crystal & case & method & remark & result \\
\hline
the gas-phase dissociative electron attachment e⁻ + GaMe2I → GaMe2 + I⁻ & - & CCSD(T)//ωB97X-D3(BJ) & not checked against measurements & thermochemical threshold energy at 0 K 0.48 eV \\
elementary step HF_ad → F_ad + H_ad on the Ru(0001) surface in the presence of 3.9 coadsorbed CO per nm² & 1.02 nm² surface supercell & optB88-vdW//rev-vdW-DF2 & not checked against measurements & reaction energy (each species adsorbed separately) -0.61 eV \\